1. Ti₃MnAl₃Ge₂ in P-62m: r2SCAN net magnetic moment 0.00 μB/atom
2. Y₅Pa₂O₁₂ in C2/m: r2SCAN net magnetic moment 0.05 μB/atom
3. Ni5Rh3 in I-4m2: r2SCAN net magnetic moment 0.94 μB/atom
4. Na₃Sr₂EuSb₂As in Amm2: r2SCAN+rVV10 net magnetic moment 0.78 μB/atom
5. Sr3La3Ge4 in Amm2: r2SCAN net magnetic moment 0.00 μB/atom
6. Ti3Ni2Zn in P4/mmm: r2SCAN net magnetic moment 0.00 μB/atom
7. Nb5VPt2 in P-4m2: r2SCAN net magnetic moment 0.00 μB/atom
8. Hf3NbMn4 in Pmmm: r2SCAN net magnetic moment 0.77 μB/atom
9. RbMnP₂Se₇ in P1: r2SCAN+rVV10 net magnetic moment 0.36 μB/atom
10. CePu₂Br₆ in C2/m: r2SCAN+rVV10 net magnetic moment 1.56 μB/atom
11. Y4CoIr in C2/c: r2SCAN net magnetic moment 0.02 μB/atom
12. ScFe₂NiC in P4/mmm: r2SCAN net magnetic moment 0.00 μB/atom